ScHfAu4 (P4/mmm), (110) surface, 5.0 Å film / r²SCAN+D3(BJ) / electronic density of states near the Fermi level (within about 0.2 eV): 0.643 states/eV per atom
AuNi$_{5}$Se$_{8}$ (F$\bar{4}$3m), neutral nickel vacancy (4-fold site), 28-atom simulation cell, with respect to the elemental phases / TM (remark: doubtful: it includes the strain energy of another functional's geometry) / E$_{f}$: 0.24 eV
Zr$_{3}$Ti$_{2}$Pt$_{3}$ (P6$_{3}$/mcm), neutral platinum vacancy, 32-atom simulation cell, with respect to the elemental phases / DFT-HSE06 (remark: doubtful: it includes the strain energy of another functional's geometry) / E$_{f}$: 4.75 eV
trivanadium tetrasulfide (P6$_{3}$/m), vanadium-site tin, 1 of 12 replaced / DFT-r2SCAN / electronic density of states near the Fermi level (within about 0.4 eV): 0.485 states/eV per atom
InGaSSe (C2/m), neutral O interstitial, 24-atom cell, from the pure elements / MACE-MPA-0+D3(BJ) (machine-learned potential) / E$_{f}$: -1.11 eV
IrPtGe$_{4}$, (110)-cut slab, ≈8-Å-thick layer / DFT-HSE06 (remark: doubtful) / electronic density of states near the Fermi level (within about 0.2 eV): 0.345 states/eV per atom
WRh$_{2}$Co, (100)-cut slab, t$_{film}$ ≈ 8 Å, surface ∥ parent {0001}_hex / DFT-r2SCAN / calculated electronic band gap: 0.00 eV
AgCrTiS4 (P2/m), neutral Cr interstitial, 28-atom cell, from the pure elements / WC (remark: doubtful: it includes the strain energy of another functional's geometry) / E$_{f}$: 0.24 eV